Within TASK on r2SCAN geometries, Mg-substituted cubic BN (F-43m) ([Mg] = 5.3×10²¹ cm⁻³, 6.25% of B sites) (non-SOC calculation, ordered array of neutral impurities, host at its undoped r2SCAN lattice constants) (remark: not checked against measurements) is found to have a dopant scattering potential for holes (rms matrix element times cell volume, between states 1.23 Å⁻¹ apart and 0.47 eV from the band edge) of 59 eV Å³.

Within r2SCAN, heavily doped CdTe (F-43m) with 6.25% substitution of Cd by Na ([Na] = 9.0×10²⁰ cm⁻³) (periodic dopant array, charge state q = 0, cell fixed to the undoped r2SCAN+rVV10 lattice, no SOC) (remark: not checked against measurements) is found to have a dopant scattering potential for holes (rms matrix element times cell volume, between states 0.68 Å⁻¹ apart and 0.19 eV from the band edge) of 47 eV Å³.

HfS2(P-3m1):N_S 1.04%, 3.1×10²⁰ cm⁻³ (bulk layered host at its undoped r2SCAN+rVV10 lattice constants, regularly spaced neutral dopants, without spin-orbit effects) was studied in r2SCAN on r2SCAN+rVV10 geometries (remark: not checked against measurements), where its dopant scattering potential for holes (rms matrix element times cell volume, between states 0.50 Å⁻¹ apart and 0.02 eV from the band edge) equals 21 eV Å³.

heavily doped InSb (F-43m) with 6.25% substitution of Sb by C ([C] = 9.0×10²⁰ cm⁻³) (periodic dopant array, charge state q = 0, cell fixed to the undoped r2SCAN+rVV10 lattice, no SOC) was studied in HSE06 on r2SCAN geometries (remark: not checked against measurements; the doped cell's gap is inverted), where its dopant scattering potential for holes (rms matrix element times cell volume, between states 0.68 Å⁻¹ apart and 0.27 eV from the band edge) equals 100 eV Å³.

Within LAK on r2SCAN geometries, Be-doped InAlP2 (P-4m2, 1.4×10²¹ cm⁻³, 12.5% of In sites substituted) (ordered alloy, periodic dopants in charge state q = 0, undoped lattice parameters from r2SCAN, w/o SOC) (remark: not checked against measurements) is found to have a dopant scattering potential for holes (rms matrix element times cell volume, between states 0.78 Å⁻¹ apart and 0.21 eV from the band edge) of 3 eV Å³.

Within r2SCAN, BP (F-43m) with Mg on 6.25% of the B sites (2.7×10²¹ cm⁻³) (periodic array of neutral dopants, at the undoped r2SCAN lattice, no spin-orbit coupling) (remark: not checked against measurements) is found to have a dopant scattering potential for holes (rms matrix element times cell volume, between states 0.98 Å⁻¹ apart and 0.48 eV from the band edge) of 160 eV Å³.

antimony-doped 2H-MoS2 (P63/mmc) at a doping level of 3.7×10²⁰ atoms/cm³ (1% S-site substitution) (bulk layered host at its undoped r2SCAN+rVV10 lattice constants, regularly spaced neutral dopants, without spin-orbit effects) was studied in TASK on r2SCAN+rVV10 geometries (remark: not checked against measurements), where its dopant scattering potential for holes (rms matrix element times cell volume, between states 0.46 Å⁻¹ apart and 0.31 eV from the band edge) equals 62 eV Å³.

AlP (F-43m) with C on 6.25% of the P sites (1.5×10²¹ cm⁻³) (periodic array of neutral dopants, at the undoped r2SCAN lattice, no spin-orbit coupling) was studied in r2SCAN (remark: not checked against measurements), where its dopant scattering potential for holes (rms matrix element times cell volume, between states 0.81 Å⁻¹ apart and 0.16 eV from the band edge) equals 25 eV Å³.